Calculated properties

crystal & symmetry & method & remark & energy of formation [eV per atom] & experiment \\
\hline
Fe4AlGaO8 & F-43m, no. 216 & rSCAN & doubtful: it includes the strain energy of another functional's geometry & -1.99 & - \\
Hf3VSe8 & C2/m, no. 12 & PET-OMat-S (machine-learned potential) & doubtful: it includes the strain energy of another functional's geometry & -1.11 & - \\
K2PtC2 & P-3m1, no. 164 & DFT-r2SCAN & - & -0.23 & - \\
ordered In0.5Ga0.5Sb & P3m1, no. 156 & PET-MAD-S 1.6+D3(BJ) (machine-learned potential) & - & -0.18 & - \\
ZrScHg6 & P-6m2 & DFT-PBEsol & - & -0.29 & - \\
AgCuIn4 & I422, no. 97 & PBE+D3(BJ) & doubtful: it includes the strain energy of another functional's geometry & 0.02 & - \\
w-boron nitride & - & DFT-PBE & doubtful: it includes the strain energy of another functional's geometry & -1.22 & formation enthalpy -262 kJ/mol (w-BN (wurtzitic), 298 K, derived from measured w-BN to h-BN transformation enthalpy, differential scanning calorimetry) \\
rhombohedral trinickel carbide & - & PET-OMat-S (machine-learned potential) & - & 0.03 & Ni3C (hexagonal, R-3c): formation enthalpy 36 kJ/mol, or 0.0933 eV/atom (298 K) \\
TiCo6Si3Ge3 & P3m1, no. 156 & rSCAN & doubtful: it includes the strain energy of another functional's geometry & -0.29 & - \\
AuGaTe2 & R3m & DFT-PBEsol & - & -0.14 & - \\
NbWS2Se2 & Cm, no. 8 & optB86b-vdW & doubtful: it includes the strain energy of another functional's geometry & -0.90 & - \\
Li2AuAlAs2 & R3m, no. 160 & revPBE+D3(BJ) & doubtful: it includes the strain energy of another functional's geometry & -0.42 & - \\
caesium nickel chloride & P63/mmc, no. 194 & DFT-r2SCAN & doubtful: it includes the strain energy of another functional's geometry & -1.61 & - \\
RbKH2In2B2P4O18 & P1 & PBEsol+D3(BJ) & - & -2.19 & - \\
Ti2Co3Ga & P63/mmc & DFT-PBEsol & doubtful: it includes the strain energy of another functional's geometry & -0.41 & - \\
Ge2BiSbTe5 & Cm, no. 8 & DFT-PBE & doubtful: it includes the strain energy of another functional's geometry & -0.06 & - \\